DFT results

rutile GeO2 in P42/mnm, W on Ge's site, charge +2 / PBEsol (remark: rough, as a distortion around the defect is nearly unstable) / radial force constant kr between W and each of its 4 nearest O neighbours: 13.5 eV/Å² / bond-stretching force constant k between W and its 5th through 6th closest O atoms: 9.8 eV/Å²